Simulation summary

Cd1 Mg1 Se1 Te1 (R3m) by HSE06 + SOC -> intrinsic σ/τ along the a axis at 900 K 0.00032 ×10¹⁸ per Ω m s, c-axis electrical conductivity per relaxation time σ/τ of the undoped material at 900 K 0.00022 ×10¹⁸ per Ω m s
Au2 S1 Se1 (Cm) by HSE06 + SOC -> smallest eigenvalue of the σ/τ tensor at zero doping and 300 K 9.5e-06 ×10¹⁸ per Ω m s, smallest eigenvalue of the σ/τ tensor at zero doping and 600 K 0.0084 ×10¹⁸ per Ω m s, smallest eigenvalue of the σ/τ tensor at zero doping and 900 K 0.11 ×10¹⁸ per Ω m s